RhCo6Ni5 in P3m1, no. 156, +1.6% strain along [0001], no Poisson relaxation
functional: MACE-MPA-0 (machine-learned potential)
E(ε) − E(0): 3.217 meV/atom
tension-positive uniaxial stress: 5.571 GPa

PdCoOS in R3m, +1.2% uniaxial strain along [0001]
functional: PET-OMat-S (machine-learned potential)
E(ε) − E(0): 2.160 meV/atom
tension-positive uniaxial stress: 4.319 GPa

GaSc3O6 in R3, no. 146, -1% (0001) biaxial strain
functional: GGA-PBEsol
E(ε) − E(0): 2.850 meV/atom
half-trace of the in-plane stress tensor (compression negative): -3.862 GPa

Ba2ZrTiO6 in P4/mmm, no. 123, uniaxial strain ∥ [001]: +1%
functional: r²SCAN
E(ε) − E(0): 1.147 meV/atom
tension-positive uniaxial stress: 2.609 GPa

defect chalcopyrite ZnGa2S4, uniaxial strain ∥ [100]: +1%
functional: PET-OMAD-S (machine-learned potential)
E(ε) − E(0): 0.311 meV/atom
tension-positive uniaxial stress: 0.490 GPa

Ge4TeSe3 in R3m, no. 160, uniaxial strain ∥ [0001]: +2.4%
functional: GGA-PBEsol
remark: doubtful
E(ε) − E(0): 1.632 meV/atom

In3As2Sb in Imm2, -3% uniaxial strain along [100]
functional: MACE-MPA-0 (machine-learned potential)
E(ε) − E(0): 4.734 meV/atom
tension-positive uniaxial stress: -1.594 GPa

Sn2GeSiO8 in C2, no. 5, uniaxial strain ∥ [100]: +3%
functional: RPBE
E(ε) − E(0): 0.865 meV/atom
tension-positive uniaxial stress: 0.569 GPa

Ta2AsP in Imm2, no. 44, uniaxial strain ∥ [100]: +0.75%
functional: PET-MAD-S 1.6 (machine-learned potential)
E(ε) − E(0): 0.720 meV/atom
tension-positive uniaxial stress: 1.862 GPa

HfFe5Sn2Ge2 in Cm, no. 8, +3% (100) biaxial strain
functional: PET-OMat-S (machine-learned potential)
E(ε) − E(0): 17.67 meV/atom
half-trace of the in-plane stress tensor (compression negative): 5.495 GPa

Sr2TiSnO6 in I4/m, no. 87, +2.4% (001) biaxial strain
functional: GGA-PBE
E(ε) − E(0): 11.54 meV/atom
half-trace of the in-plane stress tensor (compression negative): 6.006 GPa

LiBaBi in P-62m, no. 189, uniaxial strain ∥ [0001]: +2%
functional: PBE+D3(BJ)
E(ε) − E(0): 1.828 meV/atom
tension-positive uniaxial stress: 0.932 GPa

Cu6InSn in P4/mmm, no. 123, -1% (001) biaxial strain
functional: PBE+D3(BJ)
remark: doubtful
E(ε) − E(0): 1.471 meV/atom

InGaPAs in Pm, no. 6, +1.2% (100) biaxial strain
functional: LDA
E(ε) − E(0): 2.096 meV/atom
half-trace of the in-plane stress tensor (compression negative): 1.223 GPa

hexagonal diamond Si in P63/mmc, -0.75% biaxial strain in the (0001) plane
functional: revPBE
E(ε) − E(0): 1.616 meV/atom
half-trace of the in-plane stress tensor (compression negative): -1.657 GPa

NaLaZr2O6 in Pmma, +3.6% biaxial strain in the (010) plane
functional: GGA-PBE
E(ε) − E(0): 30.94 meV/atom
half-trace of the in-plane stress tensor (compression negative): 9.536 GPa

Ga5P3As2 in R3m, no. 160, uniaxial strain ∥ [0001]: +0.5%
functional: GFN1-xTB (tight binding)
E(ε) − E(0): 0.192 meV/atom
tension-positive uniaxial stress: 0.536 GPa

PaOBr3 in C2/m, no. 12, +2.4% shear, axes [100] and [010]
functional: CHGNet 0.3.0+D3(BJ) (machine-learned potential)
E(ε) − E(0): 0.083 meV/atom
shearing stress (τ): 0.038 GPa

La2YAl3O9 in Cmmm, no. 65, -1.6% (001) biaxial strain
functional: MACE-MPA-0 (machine-learned potential)
E(ε) − E(0): 6.692 meV/atom
half-trace of the in-plane stress tensor (compression negative): -6.336 GPa

VSe2, 2D sheet, in-plane strain: +0.5%, biaxial
functional: MACE-MPA-0 (machine-learned potential)
remark: not the ground state
E(ε) − E(0): 0.386 meV/atom
average in-plane stress (tensile positive): 0.375 N/m

In5Al2N7 in C2, no. 5, -0.8% (001) biaxial strain
functional: PET-OMat-S (machine-learned potential)
E(ε) − E(0): 1.241 meV/atom
half-trace of the in-plane stress tensor (compression negative): -1.790 GPa

trigonal Se in P3221, no. 154, uniaxial strain ∥ [11-20]: -2.25%
functional: r2SCAN+D3(BJ)
E(ε) − E(0): 0.589 meV/atom
tension-positive uniaxial stress: -0.279 GPa

HgZn4S5 in R3m, no. 160, +1% strain along [1-100], no Poisson relaxation
functional: GGA-PBEsol
E(ε) − E(0): 0.586 meV/atom
tension-positive uniaxial stress: 1.144 GPa

InGaAl2P4 in R3m, -3% biaxial strain in the (0001) plane, other dimensions held
functional: GGA-PBE
E(ε) − E(0): 24.69 meV/atom
half-trace of the in-plane stress tensor (compression negative): -6.276 GPa